Q: What does revPBE give for B2 cesium chloride?
A: The speed of sound for longitudinal waves is 2.17 km s⁻¹, the transverse speed of sound is 1.13 km s⁻¹ and the Debye temperature (Θ$_{D}$) is 97.1 K.
Measurements on it find a longitudinal speed of sound of 2.82 km/s (CsCl type, 286 K, Hill average from single-crystal constants, ultrasonic pulse), a transverse speed of sound of 1.586 km/s (CsCl type, 298 K, Hill average from single-crystal constants, ultrasonic pulse) and a Debye temperature of 174 K (CsCl type, calorimetric).